Calculated properties

| Formula | Space group | System | Functional | E$_f$ [eV] |
|---|---|---|---|---|
| Sr2IrRh4Sb3 | P-4m2 | neutral Rh vacancy (site 1 of 3), 30-atom cell, from the pure elements | DFT-PBEsol | 1.15 |
| hafnium mononitride | P6$_3$/mmc | v$_{Hf}$ (q = 0), 36-atom cell, N-rich | PET-MAD-S 1.6 (machine-learned potential) | -0.44 |